formula & case & functional & remark & Bader charge on the kicked Si atom before the kick [e] & mean Bader charge on the bonded Si neighbors before the kick [e] \\
\hline
hydrogen-terminated silicon (100)-(2×1) with singly capped dimer atoms and 6.8 × 10¹⁴ cm⁻² of iodine in place of hydrogen & recoil ejection of SiI from the surface, 1.18 nm² cell, 0 K, initial velocity along the outward normal given to the whole SiI unit, which is anchored by 3 Si-Si bonds and whose Si sits 2.45 Å below the top atom & DFT-r2SCAN & Bader's method divides the host's own bonds unreliably & 0.45 & 0.15 \\